First-principles data

* monoclinic Mn2GeCl6 (C2/m): r²SCAN+rVV10 average Cl-site bond length (3 nearest neighbors) 2.579 Å